Relaxed structures from a DFT study of the etch step (*O)Si(CH3)3 + HF(g) + H2O(g) → *OH + H2O(g) + SiF(CH3)3(g) (HF breaking the last Si-O back bond, with H2O as the proton's relay) on α-cristobalite SiO2(101) with 2.4 OSiMe3 and 2.4 OH per nm²

They can include metastable forms and reference structures, such as a clean host or a free molecule. Learned potentials proposed many of the starting structures, and made any amorphous part.

A slab (C12FH51O65Si36), relaxed in r2SCAN+rVV10 with the first 40 atoms held:
165
Lattice="12.8567 0 0 -2.0524 12.6918 0 0 0 27.5" pbc="T T F"
H 7.08 2.814 6
H 3.353 5.987 6
H -0.375 9.16 6
H 8.755 12.333 6
H 1.73 0.184 6.474
H 10.859 3.357 6.474
H 7.132 6.53 6.474
H 3.405 9.703 6.474
O 5.86 1.102 7.332
O 2.133 4.275 7.332
O 11.262 7.448 7.332
O 7.535 10.621 7.332
Si 6.589 2.542 7.355
Si 2.862 5.715 7.355
Si -0.866 8.888 7.355
Si 8.264 12.061 7.355
Si 2.254 0.295 7.843
O 9.267 0.518 7.773
Si 11.383 3.467 7.843
O 5.539 3.691 7.773
Si 7.656 6.64 7.843
O 1.812 6.864 7.773
Si 3.929 9.813 7.843
O 10.941 10.037 7.773
O 0 2.816 7.898
O 9.129 5.989 7.898
O 5.402 9.162 7.898
O 1.675 12.335 7.898
Si 5.232 0.017 8.345
O 2.383 1.84 8.29
Si 1.505 3.19 8.345
O 11.512 5.013 8.29
Si 10.634 6.363 8.345
O 7.785 8.186 8.29
Si 6.907 9.536 8.345
O 4.058 11.358 8.29
O 7.806 2.577 8.414
O 4.078 5.75 8.414
O 0.351 8.923 8.414
O 9.481 12.096 8.414
Si 9.104 1.725 8.831
Si 5.375 4.89 8.846
Si 1.65 8.067 8.845
O 10.412 2.671 8.866
O 6.681 5.842 8.866
O 2.955 9.019 8.866
Si 10.775 11.236 8.851
O -0.772 12.185 8.867
O 5.284 0.631 9.837
O 1.55 3.806 9.842
O 10.692 6.986 9.837
O 6.915 10.15 9.852
O 8.875 1.133 10.306
O 5.166 4.275 10.322
O 1.45 7.486 10.336
O 10.546 10.65 10.338
O 0.456 1.89 11.238
O 9.532 5.086 11.192
O 5.832 8.239 11.243
O 2.074 11.419 11.222
Si 4.804 0.197 11.311
Si 1.099 3.371 11.33
Si 10.216 6.549 11.317
Si 6.474 9.719 11.352
O 11.069 0.58 11.671
Si 9.582 1.191 11.75
O 3.696 1.239 11.842
O 7.333 3.732 11.759
Si 5.829 4.321 11.795
O 3.598 6.935 11.791
Si 2.101 7.527 11.814
O -0.163 10.099 11.753
Si -1.667 10.685 11.82
O -0.011 4.395 11.898
O 9.121 7.598 11.864
O 5.388 10.759 11.962
O 6.046 0.227 12.338
Si 12.537 0.905 12.266
O 9.68 2.704 12.32
O 2.351 3.416 12.35
Si 8.834 4.081 12.253
O 5.908 5.839 12.343
O 11.461 6.553 12.343
Si 5.102 7.248 12.3
Si 1.329 10.426 12.259
O 2.144 9.045 12.393
O 7.736 9.756 12.357
O -1.57 12.199 12.391
O 8.679 0.296 12.729
Si 3.596 2.51 12.842
O 4.94 3.407 12.783
O 1.203 6.609 12.778
O 10.311 9.774 12.816
Si -0.125 5.694 12.861
Si 8.976 8.858 12.873
Si 5.288 12.1 12.855
O 8.882 4.71 13.747
O 5.179 7.98 13.722
O 12.476 1.549 13.75
O 1.327 11.098 13.757
H 12.152 2.449 13.851
H 8.364 5.502 13.924
H 0.979 11.993 13.857
O 3.367 1.934 14.325
H 7.605 2.32 14.352
O -0.302 5.21 14.382
O 8.75 8.316 14.362
H 4.566 7.794 14.466
O 5.136 11.843 14.453
H 0.033 8.181 14.805
H 11.131 8.011 14.876
H 6.027 1.875 14.993
H 6.595 6.217 14.968
H 2.414 10.469 15
H 6.204 9.702 15.073
H 8.003 12.102 15.094
H 10.005 1.163 15.177
C 7.093 1.904 15.222
H 3.386 4.91 15.207
H 3.927 10.671 15.215
C -0.8 7.823 15.419
Si 7.762 0.218 15.644
C 9.631 0.251 15.647
H 0.751 3.209 15.596
H 4.934 4.176 15.643
O 3.15 10.214 15.591
F 3.531 7.847 15.702
H 3.342 8.846 15.667
Si -0.506 6.03 15.829
Si 7.958 8.126 15.81
Si 3.121 2.531 15.867
C 3.876 4.232 15.912
C 7.171 6.435 15.87
H 0.893 1.503 16.013
H 7.247 2.605 16.048
H 7.887 5.629 16.044
C 6.691 9.46 16.015
H 10.052 5.138 16.056
C 1.297 2.497 16.216
H -0.812 8.431 16.327
H 1.867 6.445 16.407
H 7.164 10.36 16.407
H 10.025 0.215 16.665
C 10.959 5.116 16.661
H 6.457 6.414 16.699
H 5.918 9.146 16.721
H 3.746 0.334 16.82
H 11.255 4.067 16.763
H 3.803 4.691 16.9
C 1.013 5.972 16.892
C 3.961 1.38 17.06
H 5.042 1.507 17.069
H 9.686 9.28 17.141
H 1.294 4.966 17.197
H 9.941 7.533 17.212
C 9.182 8.312 17.197
H 1.101 2.734 17.265
H 3.986 12.111 17.26
C 5.055 12.315 17.281
H 5.561 11.411 17.617
H 10.733 5.491 17.66
H 0.802 6.545 17.801
H 7.286 0.4 18.03
H 3.597 1.563 18.074
H 8.643 8.275 18.149
